Calculated properties

r2SCAN+rVV10 shifted to the HSE06 gap predicts that RbBaVS₄ (No. 11) has a computed E_onset − Eg of 0.16 eV, a direct absorption edge (α = 10 μm⁻¹) of 2.91 eV, an α at 589 nm (direct transitions only) of 0.00 per μm and a theoretical maximum power conversion efficiency of a 0.5 μm thick solar cell from direct absorption of 9.0 %.
r2SCAN+U shifted to the HSE06 gap predicts that BiMg₂MnO₆ (No. 146) has a computed E_onset − Eg of 1.62 eV, a direct absorption edge (α = 10 μm⁻¹) of 2.49 eV, an α at 589 nm (direct transitions only) of 0.00 per μm and a theoretical maximum power conversion efficiency of a 0.5 μm thick solar cell from direct absorption of 3.0 %.
r2SCAN+rVV10 shifted to the HSE06 gap predicts that USb₂O₆ (No. 12) has a computed E_onset − Eg of 0.55 eV, a direct absorption edge (α = 10 μm⁻¹) of 3.52 eV, an α at 589 nm (direct transitions only) of 0.00 per μm and a theoretical maximum power conversion efficiency of a 0.5 μm thick solar cell from direct absorption of 3.5 %.
r2SCAN+rVV10 shifted to the HSE06 gap gives TbPSe₄ (No. 2) (remark: 4f levels left out) a computed E_onset − Eg of 0.45 eV, a direct absorption edge (α = 10 μm⁻¹) of 3.11 eV, an α at 589 nm (direct transitions only) of 0.59 per μm and a theoretical maximum power conversion efficiency of a 0.5 μm thick solar cell from direct absorption of 14.9 %.
r2SCAN shifted to the HSE06 gap gives NiAs-type MnSe a computed E_onset − Eg of 0.58 eV, a direct absorption edge (α = 10 μm⁻¹) of 2.82 eV, an α at 589 nm (direct transitions only) of 0.00 per μm and a theoretical maximum power conversion efficiency of a 0.5 μm thick solar cell from direct absorption of 6.7 %.
r2SCAN+U shifted to the HSE06 gap gives Mg₄Mo₃O₁₂ (No. 62) a computed E_onset − Eg of 0.11 eV, a direct absorption edge (α = 10 μm⁻¹) of 4.35 eV, an α at 589 nm (direct transitions only) of 4.2 per μm and a theoretical maximum power conversion efficiency of a 0.5 μm thick solar cell from direct absorption of 15.4 %.
r2SCAN shifted to the HSE06 gap gives AgTaMoO₆ (No. 163) a computed E_onset − Eg of 0.23 eV, a direct absorption edge (α = 10 μm⁻¹) of 2.62 eV, an α at 589 nm (direct transitions only) of 0.00 per μm and a theoretical maximum power conversion efficiency of a 0.5 μm thick solar cell from direct absorption of 14.6 %.
r2SCAN shifted to the HSE06 gap predicts that chalcopyrite Ga2AsP (I-42d) has a computed E_onset − Eg of 0.05 eV, a direct absorption edge (α = 10 μm⁻¹) of 3.07 eV, an α at 589 nm (direct transitions only) of 0.95 per μm and a theoretical maximum power conversion efficiency of a 0.5 μm thick solar cell from direct absorption of 19.3 %.
r2SCAN+rVV10 shifted to the HSE06 gap predicts that WMo₂Se₆ (No. 187) has a computed E_onset − Eg of 0.39 eV, a direct absorption edge (α = 10 μm⁻¹) of 2.00 eV, an α at 589 nm (direct transitions only) of 13 per μm and a theoretical maximum power conversion efficiency of a 0.5 μm thick solar cell from direct absorption of 21.0 %.
r2SCAN shifted to the HSE06 gap predicts that YAgTe₂O₈ (No. 82) has a computed E_onset − Eg of 0.60 eV, a direct absorption edge (α = 10 μm⁻¹) of 3.61 eV, an α at 589 nm (direct transitions only) of 0.00 per μm and a theoretical maximum power conversion efficiency of a 0.5 μm thick solar cell from direct absorption of 7.0 %.
r2SCAN+rVV10 shifted to the HSE06 gap gives ZrSnSe₃S (No. 31) a computed E_onset − Eg of 0.62 eV, a direct absorption edge (α = 10 μm⁻¹) of 1.70 eV, an α at 589 nm (direct transitions only) of 17 per μm and a theoretical maximum power conversion efficiency of a 0.5 μm thick solar cell from direct absorption of 9.7 %.
r2SCAN+rVV10 shifted to the HSE06 gap gives AmAtF (P4/nmm) a computed E_onset − Eg of 0.61 eV, a direct absorption edge (α = 10 μm⁻¹) of 2.97 eV, an α at 589 nm (direct transitions only) of 0.11 per μm and a theoretical maximum power conversion efficiency of a 0.5 μm thick solar cell from direct absorption of 11.1 %.
r2SCAN shifted to the HSE06 gap predicts that Cu₃PuSe₃ (No. 148) has a computed E_onset − Eg of 0.24 eV, a direct absorption edge (α = 10 μm⁻¹) of 2.23 eV, an α at 589 nm (direct transitions only) of 5.2 per μm and a theoretical maximum power conversion efficiency of a 0.5 μm thick solar cell from direct absorption of 24.1 %.
r2SCAN+rVV10 shifted to the HSE06 gap gives Ba₃Al₂As₄ (No. 15) a computed E_onset − Eg of 0.39 eV, a direct absorption edge (α = 10 μm⁻¹) of 2.29 eV, an α at 589 nm (direct transitions only) of 4.7 per μm and a theoretical maximum power conversion efficiency of a 0.5 μm thick solar cell from direct absorption of 20.5 %.
r2SCAN shifted to the HSE06 gap predicts that NaLiAs₂S₄ (No. 1) has a computed E_onset − Eg of 0.07 eV, a direct absorption edge (α = 10 μm⁻¹) of 2.67 eV, an α at 589 nm (direct transitions only) of 0.00 per μm and a theoretical maximum power conversion efficiency of a 0.5 μm thick solar cell from direct absorption of 17.4 %.
r2SCAN shifted to the HSE06 gap gives CsIrF₆ (No. 148) a computed E_onset − Eg of 0.01 eV, a direct absorption edge (α = 10 μm⁻¹) of 3.18 eV, an α at 589 nm (direct transitions only) of 0.10 per μm and a theoretical maximum power conversion efficiency of a 0.5 μm thick solar cell from direct absorption of 3.9 %.
r2SCAN+U shifted to the HSE06 gap predicts that PdCrSbO₆ (No. 102) has a computed E_onset − Eg of 0.41 eV, a direct absorption edge (α = 10 μm⁻¹) of 2.91 eV, an α at 589 nm (direct transitions only) of 0.00 per μm and a theoretical maximum power conversion efficiency of a 0.5 μm thick solar cell from direct absorption of 12.1 %.
r2SCAN+U+rVV10 shifted to the HSE06 gap predicts that FePtCl₆ (No. 15) has a computed E_onset − Eg of 0.02 eV, a direct absorption edge (α = 10 μm⁻¹) of 3.14 eV, an α at 589 nm (direct transitions only) of 0.00 per μm and a theoretical maximum power conversion efficiency of a 0.5 μm thick solar cell from direct absorption of 15.0 %.
r2SCAN+U shifted to the HSE06 gap gives Sr₃Fe₂IrO₉ (No. 164) a computed E_onset − Eg of 0.39 eV, a direct absorption edge (α = 10 μm⁻¹) of 2.30 eV, an α at 589 nm (direct transitions only) of 4.2 per μm and a theoretical maximum power conversion efficiency of a 0.5 μm thick solar cell from direct absorption of 18.3 %.
r2SCAN+U+rVV10 shifted to the HSE06 gap predicts that WBr₃Cl (No. 2) has a computed E_onset − Eg of 0.28 eV, a direct absorption edge (α = 10 μm⁻¹) of 1.92 eV, an α at 589 nm (direct transitions only) of 14 per μm and a theoretical maximum power conversion efficiency of a 0.5 μm thick solar cell from direct absorption of 22.7 %.
r2SCAN+U shifted to the HSE06 gap predicts that NaNiRuF₆ (No. 12) has a computed E_onset − Eg of 0.44 eV, a direct absorption edge (α = 10 μm⁻¹) of 4.58 eV, an α at 589 nm (direct transitions only) of 0.00 per μm and a theoretical maximum power conversion efficiency of a 0.5 μm thick solar cell from direct absorption of 2.7 %.
r2SCAN+U shifted to the HSE06 gap predicts that BaCo(PO4)2 (R-3) has a computed E_onset − Eg of 0.09 eV, a direct absorption edge (α = 10 μm⁻¹) of 2.62 eV, an α at 589 nm (direct transitions only) of 0.00 per μm and a theoretical maximum power conversion efficiency of a 0.5 μm thick solar cell from direct absorption of 10.4 %.
r2SCAN+rVV10 shifted to the HSE06 gap gives Cs₂Pb₂UTe₆ (No. 12) a computed E_onset − Eg of 0.31 eV, a direct absorption edge (α = 10 μm⁻¹) of 1.75 eV, an α at 589 nm (direct transitions only) of 24 per μm and a theoretical maximum power conversion efficiency of a 0.5 μm thick solar cell from direct absorption of 24.0 %.
r2SCAN+rVV10 shifted to the HSE06 gap predicts that C₁₆H₁₂ClNO₂S (No. 9) has a computed E_onset − Eg of 0.13 eV, a direct absorption edge (α = 10 μm⁻¹) of 2.29 eV, an α at 589 nm (direct transitions only) of 0.00 per μm and a theoretical maximum power conversion efficiency of a 0.5 μm thick solar cell from direct absorption of 12.6 %.
r2SCAN+rVV10 shifted to the HSE06 gap gives BaLaNiSe₃ (No. 63) a computed E_onset − Eg of 0.32 eV, a direct absorption edge (α = 10 μm⁻¹) of 1.83 eV, an α at 589 nm (direct transitions only) of 5.1 per μm and a theoretical maximum power conversion efficiency of a 0.5 μm thick solar cell from direct absorption of 21.9 %.
r2SCAN+rVV10 shifted to the HSE06 gap gives Tl2Cu2Hf3Se8 (C2/m) a computed E_onset − Eg of 0.14 eV, a direct absorption edge (α = 10 μm⁻¹) of 2.44 eV, an α at 589 nm (direct transitions only) of 6.4 per μm and a theoretical maximum power conversion efficiency of a 0.5 μm thick solar cell from direct absorption of 27.1 %.
r2SCAN shifted to the HSE06 gap gives CaAg₂O₄ (No. 88) a computed E_onset − Eg of 0.24 eV, a direct absorption edge (α = 10 μm⁻¹) of 3.15 eV, an α at 589 nm (direct transitions only) of 0.00 per μm and a theoretical maximum power conversion efficiency of a 0.5 μm thick solar cell from direct absorption of 7.9 %.
r2SCAN+rVV10 shifted to the HSE06 gap gives Te (No. 186) a computed E_onset − Eg of 0.25 eV, a direct absorption edge (α = 10 μm⁻¹) of 0.81 eV, an α at 589 nm (direct transitions only) of 140 per μm and a theoretical maximum power conversion efficiency of a 0.5 μm thick solar cell from direct absorption of 7.4 %.
r2SCAN shifted to the HSE06 gap predicts that Cu4TiTe4 (I-42m) has a computed E_onset − Eg of 0.35 eV, a direct absorption edge (α = 10 μm⁻¹) of 1.99 eV, an α at 589 nm (direct transitions only) of 19 per μm and a theoretical maximum power conversion efficiency of a 0.5 μm thick solar cell from direct absorption of 19.8 %.
r2SCAN+rVV10 shifted to the HSE06 gap gives K₂PmSmTe₄ (No. 10) (remark: 4f levels left out) a computed E_onset − Eg of 0.80 eV, a direct absorption edge (α = 10 μm⁻¹) of 2.78 eV, an α at 589 nm (direct transitions only) of 0.00 per μm and a theoretical maximum power conversion efficiency of a 0.5 μm thick solar cell from direct absorption of 6.4 %.
r2SCAN shifted to the HSE06 gap gives BaVN₂ (No. 64) a computed E_onset − Eg of 0.13 eV, a direct absorption edge (α = 10 μm⁻¹) of 1.39 eV, an α at 589 nm (direct transitions only) of 34 per μm and a theoretical maximum power conversion efficiency of a 0.5 μm thick solar cell from direct absorption of 29.1 %.
r2SCAN+rVV10 shifted to the HSE06 gap predicts that CsSnI3 (P4/mbm) has a computed E_onset − Eg of 0.16 eV, a direct absorption edge (α = 10 μm⁻¹) of 1.82 eV, an α at 589 nm (direct transitions only) of 19 per μm and a theoretical maximum power conversion efficiency of a 0.5 μm thick solar cell from direct absorption of 21.2 %.